Calculated properties

r²SCAN gives Mg substituting for Al at the Σ5 (310)[001] symmetric tilt grain boundary in θ-CuAl2 (one solute atom per 0.91 nm²) (remark: not checked against measurements) an E_seg,min (from a substitutional site in bulk CuAl2, negative if bound) of -0.41 eV.